DFT results

Hg2SSe (P3m1); DFT (PBE); formation energy per atom: -0.18 eV atom⁻¹
Cu1 Sc1 Te2 (No. 166); PET-MAD-S 1.6 (machine-learned potential); formation energy per atom: -0.76 eV atom⁻¹
tetragonal BiOI (P4/nmm); vdW-DF2; formation energy per atom: -1.17 eV atom⁻¹
Fe1 Nb1 P1 (No. 216); r2SCAN+rVV10; formation energy per atom: -0.64 eV atom⁻¹
Co2 Pd1 Pt1 Si4 (No. 6); DFT (PBEsol) (remark: doubtful: it includes the strain energy of another functional's geometry); formation energy per atom: -0.59 eV atom⁻¹
Ga3 Zn5 (No. 166); PET-OMAD-S (machine-learned potential); formation energy per atom: 0.04 eV atom⁻¹
NbMo (Cmmm); DFT (r2SCAN); formation energy per atom: -0.09 eV atom⁻¹
Al1 B3 In2 N6 (No. 157); SevenNet-l3i5 (machine-learned potential); formation energy per atom: -0.20 eV atom⁻¹
LuHf2NbO8 (Cmm2); DFT (r2SCAN) (remark: doubtful: it includes the strain energy of another functional's geometry); formation energy per atom: -3.56 eV atom⁻¹
Al5 Ga1 N6 (No. 156); PET-OMAD-S (machine-learned potential); formation energy per atom: -1.34 eV atom⁻¹
Al2 As3 Sc1 (No. 187); DFT (PBE) (remark: doubtful: it includes the strain energy of another functional's geometry); formation energy per atom: -0.55 eV atom⁻¹
trinickel phosphide (No. 194); DFT (PBEsol); formation energy per atom: -0.32 eV atom⁻¹; vs lab value: Ni3P (I-4): formation enthalpy -0.5187 eV/atom (298 K, relative to white phosphorus)